Calculated properties

| Crystal | Symmetry | Theory | Unscreened plasma frequency [eV] | RMS Fermi velocity [×10⁵ m/s] | ρ$_{0λ}$ product [×10⁻¹⁶ Ω m²] | Minimum plasma frequency [eV] | max. plasma freq. [eV] | Resistivity–mean free path product along the best axis [×10⁻¹⁶ Ω m²] |
|---|---|---|---|---|---|---|---|---|
| RuIrO$_4$ | Cmmm | r2SCAN | 2.47 | 2.68 | 23.7 | 1.95 | 3.20 | 16.7 |
| AuZn6Ga | P-1 | r2SCAN | 7.60 | 12.0 | 10.7 | 7.34 | 8.00 | 9.88 |
| YAg$_4$Al$_2$ | I4/mmm | r2SCAN | 4.80 | 6.47 | 15.2 | 4.42 | 4.99 | 14.5 |
| Ti$_2$NbNi$_2$ | P4/mbm | r2SCAN | 3.11 | 2.73 | 15.0 | 2.24 | 4.36 | 8.53 |
| Zr6PtSe2 | P-62m | r2SCAN | 3.00 | 4.20 | 24.0 | 1.53 | 4.72 | 10.1 |
| Sr$_2$Cu$_3$In | Fmmm | r2SCAN | 4.05 | 4.98 | 17.7 | 2.30 | 4.71 | 13.5 |
| Ag$_7$S$_2$F$_2$ | C2/m | r2SCAN | 2.26 | 6.29 | 61.4 | 1.06 | 3.59 | 24.7 |
| WMo$_4$Cr | P4/mmm | r2SCAN | 6.28 | 7.09 | 9.47 | 6.21 | 6.32 | 9.38 |
| LaNi$_3$As$_2$ | C2/m | r2SCAN | 2.84 | 2.53 | 17.0 | 2.40 | 3.45 | 11.9 |
| La$_3$PtSn$_3$ | C2/m | r2SCAN | 1.68 | 2.47 | 52.0 | 1.37 | 1.83 | 41.4 |
| Sc8C3NS4 | R-3m | r2SCAN | 3.15 | 6.18 | 30.9 | 2.88 | 3.28 | 29.1 |
| V$_{12}$Au$_3$Ge | Pmmm | r2SCAN | 1.50 | 1.19 | 29.3 | 1.25 | 1.64 | 26.0 |
| Cu$_3$Si | C2/m | r2SCAN | 7.36 | 10.1 | 9.52 | 6.71 | 7.66 | 8.67 |
| IrCuZn$_2$ | Pmmn | r2SCAN | 5.53 | 7.75 | 13.0 | 4.91 | 5.86 | 11.4 |
| HfZr$_5$ | P$\bar{6}$2m | r2SCAN | 3.60 | 3.99 | 16.2 | 3.48 | 3.83 | 12.8 |
| EuNi$_2$P$_4$ | Fddd | r2SCAN | 2.32 | 2.86 | 27.7 | 1.90 | 2.72 | 20.2 |